DFT results

With LAK ΔSCF on r2SCAN geometries, we obtain for an In atom (with a share of the trapped electrons; neighbours O at 2.05, 2.18 and 2.18 Å; nearest metal In at 2.89 Å; 1.56 Å from the defect) at an O vacancy (charge 0; the missing O was bonded to 2 In and 2 Zn; nearest metals In at 1.6 Å, In at 1.9 Å, Zn at 2.3 Å, Zn at 2.7 Å and Zn at 2.9 Å) in amorphous indium gallium zinc oxide with an atomic ratio of In:Ga:Zn = 5:1:6 (remark: not checked against measurements; a learned potential made the glass) a core-level In 3d binding-energy shift (relative to its element's mean in the defect-free film) of -0.67 eV.
Calculations on Ga on the P site (GaP) in zinc-blende indium phosphide (F-43m) (charge +4, atom: In with 3 P at 2.49 to 2.55 Å and 1 Ga at 3.07 Å, 3.0 Å from the defect) with HSE06 ΔSCF on r2SCAN geometries (remark: such values missed their lab check, which had only other elements; one k-point can split like atoms by about 0.3 eV) yield a core-level In 3d binding-energy shift (relative to the perfect crystal) of 1.44 eV.
With HSE06 ΔSCF on r2SCAN geometries, we obtain for an In atom (with a share of the trapped electrons; neighbours O at 2.17, 2.18 and 2.19 Å; nearest metal Zn at 3.01 Å; 1.89 Å from the defect) at an O vacancy with one H 2.7 Å away (charge -1; as H on metal; the missing O was bonded to 4 In; the metals nearest to the vacant site are In at 1.9 Å, In at 2.3 Å, In at 2.6 Å, In at 2.7 Å and In at 2.8 Å) in amorphous indium gallium zinc oxide with an atomic ratio of In:Ga:Zn = 3:1:1 (remark: not checked against measurements; a learned potential made the glass; it may ionize in a larger cell; metals trap two of the electrons, and in HSE06 such forms are almost never as stable as charge +1; without the cell's charged background, about 0.2 eV higher per unit of positive charge) a core-level In 3d binding-energy shift (relative to its element's mean in the defect-free film) of -0.69 eV.
With r2SCAN ΔSCF, we obtain for an In atom (neighbours O at 2.10, 2.10, 2.15, 2.17 and 2.43 Å; H at 1.87 Å; nearest metal In at 3.12 Å; 1.87 Å from the defect) at an O vacancy holding one H (charge -1; as H on metal; the missing O was bonded to 3 In; nearest metals In at 1.9 Å, In at 2.0 Å, In at 2.4 Å, In at 3.0 Å and Ga at 3.5 Å) in amorphous In-Ga-Zn oxide (In:Ga:Zn = 3:2:1) (remark: not checked against measurements; a learned potential made the glass; metals trap two of the electrons, and in HSE06 such forms are almost never as stable as charge +1; without the cell's charged background, about 0.2 eV higher per unit of positive charge) a core-level In 3d binding-energy shift (relative to its element's mean in the defect-free film) of -0.37 eV.
Calculations on an In atom (neighbours O at 2.05, 2.11, 2.16 and 2.19 Å; H at 1.88 Å; nearest metal In at 3.25 Å; 1.88 Å from the defect) at interstitial H (charge -1; as H on metal; nearest metals In at 1.9 Å, In at 2.7 Å, In at 2.9 Å, In at 3.1 Å and In at 3.2 Å) in am-In2O3 with LAK ΔSCF on r2SCAN geometries (remark: not checked against measurements; a learned potential made the glass; usually not the lowest form at this charge; without the cell's charged background, about 0.2 eV higher per unit of positive charge) yield a core-level In 3d binding-energy shift (relative to its element's mean in the defect-free film) of -0.48 eV.
With r2SCAN ΔSCF, we obtain for a random atom in amorphous In-Zn oxide (In:Zn = 5:1) (defect-free) (remark: not checked against measurements; a learned potential made the glass) a core-level In 3d binding-energy shift (relative to its element's mean in the defect-free film, mean over 14 sites) of -0.07 eV, a core-level In 3d binding-energy shift (relative to its element's mean in the defect-free film, lowest of 14 sites) of -0.43 eV, a core-level In 3d binding-energy shift (relative to its element's mean in the defect-free film, highest of 14 sites) of 0.32 eV, a scatter (1σ) of the core-level In 3d binding-energy shift (over 14 sites) of 0.23 eV, a core-level In 3d binding-energy shift (relative to its element's mean in the defect-free film, mean over the 3 sites where it's bonded to 5 O) of 0.07 eV and a core-level In 3d binding-energy shift (relative to its element's mean in the defect-free film, mean over the 11 sites where it's bonded to 6 O) of -0.11 eV.
With HSE06 ΔSCF on r2SCAN geometries, we obtain for an In atom (with a share of the trapped electrons; neighbours O at 2.10, 2.15 and 2.24 Å; nearest metal In at 2.95 Å; 3.26 Å from the defect) at interstitial H (charge -1; as a hydroxyl; nearest metals Ga at 2.3 Å, In at 2.7 Å, In at 2.8 Å, In at 2.9 Å and In at 3.1 Å) in a-InGaO (In:Ga = 3:1) (remark: not checked against measurements; a learned potential made the glass; metals trap two of the electrons, and in HSE06 such forms are almost never as stable as charge +1; includes a lasting rearrangement of the glass; without the cell's charged background, about 0.2 eV higher per unit of positive charge) a core-level In 3d binding-energy shift (relative to its element's mean in the defect-free film) of -0.17 eV.